First-principles data

Task: estimate the RPBE//rev-vdW-DF2 result for H2 on Ru(0001) with 11.8 preadsorbed O atoms per nm² (simulation cell of 1.02 nm² in the surface plane) (remark: a rough estimate, and no saddle).
Answer: E_barrier for adlayer penetration, from the gas phase 0.54 eV

Q: What does PBE0-D3(BJ)//ωB97X-D3(BJ) give for the gas-phase ion-pair formation e⁻ + Mo(PhEt)(CO)2 → Mo(PhEt)(CO)⁻ + CO⁺ + e⁻ (PhEt: ethylbenzene) (remark: not checked against measurements)?
A: The Eth (thermochemical, 0 K) is 15.44 eV.

Q: What does scalar-relativistic CCSD(T) give for a pair of neutral N and Xe atoms in vacuum (vs. Ecm, classical scattering on the repulsive part of V(r), lowest state found) (remark: not checked against measurements)?
A: The momentum-transfer cross section at 100 eV is 3.21 Å², the momentum-transfer cross section at 300 eV is 1.85 Å², the momentum-transfer cross section at 1000 eV is 0.876 Å² and the momentum-transfer cross section at 3000 eV is 0.389 Å².

Q: What does RPBE//PBE0-D3(BJ) give for the gas-phase reaction CuCl → Cu + Cl?
A: The reaction enthalpy at 298 K is 344.1 kJ mol⁻¹.

Task: estimate the RPBE result for a •C≡Si_3 centre near the polar-face 4H-SiC/SiO2 interface (0.8 Å into the 4H-SiC from interface 2, the C face, (000-1), of 4H-SiC against SiO2, total charge 0, reaction: C-H + H′2 → C-H′ + HH′) (remark: one path at one site in one model; the same calculation in HSE06 missed its lab check).
Answer: ΔE‡ (forward) 3.55 eV, reverse activation energy 3.37 eV and reaction energy (negative = exothermic) 0.18 eV

Task: estimate the B3LYP-D4/C-PCM result for H2SO4-assisted hydrolysis of the Si–N bond in the silicon nitride cluster model Si(NHSiH3)2(OH)-NHSiH3 in aqueous solution (reactants plus 3 explicit H2O, preformed etchant complex conc. 1 M, associative mechanism) (remark: this method missed its lab check; ωB97M-V's Si-N barriers are far below those from measured etch rates).
Answer: Gibbs free energy increase at 25 °C between the two points that define the ωB97M-V barrier 38.3 kJ mol⁻¹

Task: estimate the LAK on r²SCAN geometries result for a Zn atom (bonded to 4 O; 3.68 Å from the defect) at an O vacancy holding two H (charge 0; as two H on metals; the missing O was bonded to 1 In and 3 Zn; nearest metals Zn at 1.9 Å, Zn at 2.1 Å, Zn at 2.3 Å, In at 2.6 Å and Zn at 3.1 Å) in amorphous indium gallium zinc oxide with an atomic ratio of In:Ga:Zn = 1:1:4 (remark: such values missed their lab check; a learned potential made the glass; the sign means little, as η is near 1).
Answer: ⁶⁷Zn quadrupole coupling C_Q (eQV_zz/h) -18.9 MHz

Task: estimate the scalar-relativistic CCSD(T) result for a pair of neutral V and In atoms in vacuum (collision: head-on, energy: CM frame, electronic state: lowest found) (remark: not checked against measurements; less sure, as one determinant describes the pair poorly).
Answer: distance of closest approach at 10 eV 1.679 angstrom

Q: What does r²SCAN+rVV10 give for an inhibitor layer of 1-octanethiol (bound by OctSH → C8H17S* + ½ H2) on clean (111) surface of copper (lateral cell area 1.48 nm², 0.7 molecules per square nanometre)?
A: The work function φ is 4.16 eV.

Q: What does ωB97M-V//ωB97X-D3(BJ) give for the gas-phase dissociation InCl(OH)⁻ → InCl + OH⁻ (remark: not checked against measurements)?
A: The dissociation energy at 0 K is 2.85 eV.

Task: estimate the DD-PBE0 on HSE06 geometries result for Fe_Ga in InGaZnO4 (P2/m) (Ga and Zn ordered in rows, charge +1, spin 2, about Cs symmetry, nucleus: Fe with 5 O at 1.81 to 1.98 Å, part of the defect and with the most spin).
Answer: atomic spin population (Voronoi partitioning) 3.575 electrons

Task: estimate the r²SCAN result for an O atom (bonded to 1 In, 1 Ga and 1 Zn; 2.92 Å from the defect) at an O vacancy (charge +2; the missing O was bonded to 2 In, 1 Ga and 1 Zn; nearest metals Ga at 2.0 Å, In at 2.1 Å, In at 2.5 Å, Zn at 2.6 Å and Zn at 3.2 Å) in amorphous indium gallium zinc oxide with an atomic ratio of In:Ga:Zn = 4:2:3 (remark: not checked against measurements; a learned potential made the glass; without the cell's charged background, about 0.2 eV higher per unit of positive charge; with the core hole its sign may differ).
Answer: initial-state O 1s binding energy relative to the average for oxygen in the defect-free film 0.02 eV and initial-state ΔBE(O 1s) vs. the same atom without the defect 0.32 eV

Task: estimate the PBEsol + Landauer transport result for interstitial O impurity at an asymmetric Σ27 grain boundary in fcc Rh, (1 -4 1)/(-11 -4 5), misorientation 35.4° (site 1 of 146, sorted from most to least stable with an ML potential, 1.09 solute atoms nm⁻²) (remark: the same calculation in r2SCAN missed its lab check on pure metals' clean boundaries).
Answer: increase in resistance-area product over the clean boundary -0.009 fΩ m², specific resistance (resistance × area) 0.447 fΩ m², mean electron reflectivity seen from the (1 -4 1) grain 51.3 %, mean electron reflectivity seen from the (-11 -4 5) grain 50.9 % and conductance per area from the Landauer formula 1.143 ×10¹⁵ S/m²

Task: estimate the DFT-LDA result for perovskite BaTiO3 ((001) film at -3% biaxial strain, space group P4mm, pseudocubic axes a ≤ b) (remark: not checked against measurements).
Answer: unit-cell dimension a 3.830 angstrom, lattice constant b 3.830 angstrom, unit cell parameter c 4.126 angstrom, V_cell/Z 60.51 Å^3 and ⟨B–X–B⟩ angle (B = octahedral cation, X = bridging anion) 172.5 degrees

Q: What does r²SCAN give for interstitial As in ferroelectric LiTaO3 (R3c) (remark: the guest may have taken a host atom's site)?
A: The net atomic charge of As from Bader analysis, defect charge state +3 is 1.81 e and the net atomic charge of As from Bader analysis, defect charge state +1 is 0.86 e.

Task: estimate the ωB97X-D3(BJ) result for gaseous WOCl4 (name: tetrachlorooxotungsten).
Answer: W–O interatomic distance 1.660 angstrom, r(W-Cl) (center to ligand) 2.281 angstrom, min ∠Cl-W-Cl 87 degrees, maximum bond angle θ(Cl-W-Cl) 152 degrees and angle between the W–Cl and W–O bonds 104 degrees

Task: estimate the DFT-LDA result for polar orthorhombic (Pca21) Hf0.5Zr0.5O2 with Ce on 6.25% of the cation sites (film orientation (001), biaxial strain +2%, alloy model: one Hf15Zr15Ce2O64 SQS, domain state: single, tensor axes: 1 = long axis, 3 = P direction from the fluorite reference) (remark: not checked against measurements).
Answer: out-of-plane d33,f of a substrate-clamped film -6.61 pm/V

Task: estimate the ωB97M-V//r²SCAN+rVV10 result for the reaction O-H* + HfCp(NMe2)3 → O-Hf(C5H5)(NMe2)2* + HNMe2 (HfCp(NMe2)3 = (cyclopentadienyl)tris(dimethylamido)hafnium) on amorphous HfO2 with 6.7 OH per nm² (1.19 nm² cell) (remark: not checked against measurements; one patch of a glass that a learned potential made).
Answer: ΔEr for forming the adsorbed products from the non-interacting reactants -2.70 eV, reaction energy to the fully separated products, referenced to the separated reactants -1.83 eV, reaction energy from the separated reactants to the separated products, with the surface annealed -2.02 eV and byproduct desorption energy, E_des 0.87 eV

Task: estimate the a collision-limit estimate on ωB97M(2)//PBE0-D3(BJ) result for the gas-phase reaction Ag(hfac)(CNMe) → Ag(hfac) + CNMe (CNMe: methyl isocyanide, hfac: hexafluoroacetylacetonato) (remark: not checked against measurements).
Answer: upper-bound log10 k(p→∞) at 200 °C, with k in s⁻¹ 0.7, upper-bound log10 k(p→∞) at 300 °C, with k in s⁻¹ 3.5 and upper-bound log10 k(p→∞) at 400 °C, with k in s⁻¹ 5.6

Q: What does LC-ωPBE-D3(BJ)/SMD//B3LYP-D4 give for acid hydrolysis of the Si–N bond of SiF2-NH in the SiF2NH(SiH2NH)2 ring (silicon nitride cluster model) with H3O⁺ in aqueous solution (3 extra explicit H2O, [etchant] = 1 M, associative pathway) (remark: this method missed its lab check; in ωB97M-V/SMD it lies below a neighboring minimum, so is no barrier from that side)?
A: The ΔG of TS2 vs. separated reactants (H transfer, 25 °C) is 44.8 kJ mol⁻¹, the free energy of the H-transfer transition state TS4 relative to the isolated reactants at 25 °C is 18.6 kJ mol⁻¹ and the Gibbs energy of the sixth transition state relative to the separated reactants (2 H transfers, 25 °C) is -7.1 kJ/mol.

Q: What does scalar-relativistic Hartree-Fock give for a pair of neutral F and Os atoms in vacuum (lowest-lying state found, unrestricted orbitals) (remark: unlike r2SCAN's)?
A: The Nα − Nβ at R = 1.3 Å is 3.

Q: What does transition-state theory on optB88-vdW//r²SCAN+rVV10 give for the reaction MoCl4* + H2 → MoHCl3* + HCl on amorphous SiO2 with 4.1 OH nm⁻² after the reaction O-H* + MoCl5 → O-MoCl4* + HCl (1.45 nm² supercell, gas pressure 10 Pa) (remark: not checked against measurements; from a constrained structure, not a true saddle; one patch of a glass that a learned potential made; the precursor's own reaction is doubtful; the slab has a lower form; with estimated vibrations)?
A: The log10 of the reaction probability per surface collision at 250 °C is -11.2.

Task: estimate the r²SCAN+rVV10 result for HCl on the 0.5 ML threefold-O (2×1) precovered Mo(110) surface (molecularly adsorbed at 0.89 per nm²) (remark: at best metastable, as a reacted form is lower in r2SCAN+rVV10).
Answer: shortest Cl_ads–Mo_surf bond distance 2.98 angstrom, Cl-H(ads)···O hydrogen bond length (shortest, H···O) 1.95 angstrom and largest change in Cl-H bond length on adsorption 0.029 angstrom

Task: estimate the r²SCAN result for the jump of one matrix gold atom into an adjacent vacant gold site in AuAl (P2_1/m) (atom moves 2.96 Å from the 2e gold site lying 2.61 Å from its nearest neighbor, aluminum, to a symmetry-related site, a shift of (0.38, -0.5, 0.04) in direct coordinates, unit cell with β = 92°) (remark: not checked against measurements).
Answer: activation barrier for the jump 0.98 eV